DFT results

formula	symmetry	case	theory	result
NiCu$_{3}$Sr$_{2}$As$_{4}$	C222	-	PBE	electronic density of states near the Fermi level (within about 0.4 eV) 0.422 states/eV per atom; mixing energy relative to SrNi$_{2}$As$_{2}$ and SrCu$_{2}$As$_{2}$ in the I4/mmm structure 6.076 meV per atom
Pt$_{2}$Si	P$\bar{6}$2m	-	PBEsol	electronic density of states near the Fermi level (within about 0.4 eV) 0.214 states/eV per atom
AlAgTe$_{2}$	R3m	lead dopant on an aluminum site ($\mathrm{Pb_{Al}}$), 1/7 substitution	PBE	electronic density of states near the Fermi level (within about 0.4 eV) 0.170 states/eV per atom
ordered Ta$_{0.125}$Nb$_{0.875}$N	Fmm2	neutral niobium monovacancy ($\mathrm{V_{Nb}}$) (site 1 of 4), 32 atoms per supercell	PBEsol	electronic density of states near the Fermi level (within about 0.4 eV) 0.234 states/eV per atom